{"formula": "Ni2Si (dinickel silicide)", "sg": "Pnma", "case": "zinc impurity atoms dissolved, rich limits set by the pure elements or spontaneous vacancies, ignoring other compounds", "xc": "r²SCAN", "remark": "this method missed its lab check", "activation energy for Ni-vacancy-mediated diffusion at equilibrium under Ni-rich conditions, referenced to the most stable site [eV]": 4.18, "Si-rich equilibrium activation enthalpy of diffusion via V_Ni, with its most stable site as the zero of energy [eV]": 1.42}